DFT results

r2SCAN ΔSCF on r2SCAN+rVV10 geometries run on a-SiO2 with OH coverage of 4.1 nm⁻², Si atom (in C6H14NSi; bonded to N and 2 C, and to O of the surface) of the adsorbed product of the step O-H* + SiMe3(NC4H8) → O-SiMe2(NC4H8)* + CH4, coverage 0.69 × 10¹⁴ cm⁻² (remark: not checked against measurements; one small patch, and a learned potential made the glass; the surface is metastable, as it has a lower form; the product may have lower forms) finished: core-level Si 2p3/2 binding-energy shift (relative to Si bonded to N and 3 C in gaseous SiMe3(NC4H8)) = 1.32 eV, initial-state part of the Si 2p3/2 shift (relative to Si bonded to N and 3 C in gaseous SiMe3(NC4H8)) = 1.77 eV, final-state (screening) part of the Si 2p3/2 shift (relative to Si bonded to N and 3 C in gaseous SiMe3(NC4H8)) = -0.45 eV